First-principles data

| compound | symmetry | case | functional | remark | cell volume per atom [Å^3/atom] |
|---|---|---|---|---|---|
| CuNiAlB2 | Cmmm, no. 65 | 2 + 2 superlattice | PBEsol | - | 9.8 |
| MgGeSbAs | I212121 | 3 + 3 superlattice | HSE06 | - | 27.8 |
| Fe2CoNi4W | P4/mmm, no. 123 | 1 + 1 superlattice | HSE06 | doubtful | 12.0 |
| Li2Lu2Pd2SiGe | R3m | 1 + 1 superlattice | PBEsol | - | 15.8 |
| Ag2Pt | P-3m1 | - | r²SCAN | - | 16.4 |
| Zr2Fe3W | R-3m, no. 166 | - | r²SCAN | - | 15.8 |
| CaCdO2 | P4/nmm | 2 + 2 superlattice | PBEsol | - | 13.2 |
| MoPdPt | Cmmm, no. 65 | 1 + 1 superlattice | SG4 | - | 14.8 |